DFT results

zinc blende Ge₀.₅Si₀.₅, Ga(Si), ordered cell, defect charge -1 / PBEsol / nearest-neighbor Ga–Ge distance (4 Ge atoms): 2.41 Å / Ga–Ge bond-stretching stiffness for each of the 4 Ge atoms closest to Ga: 7.0 eV/Å²